{"compound": "Zr₆Pb₂O", "space_group": "P4/mnc, No. 128", "method": "DFT-r2SCAN", "plasma frequency [eV]": 2.12, "rms Fermi velocity [×10⁵ m/s]": 2.45, "resistivity times mean free path [×10⁻¹⁶ Ω m²]": 29.4, "lowest plasma frequency [eV]": 2.09, "highest plasma frequency [eV]": 2.16, "resistivity times mean free path along best axis [×10⁻¹⁶ Ω m²]": 27.7}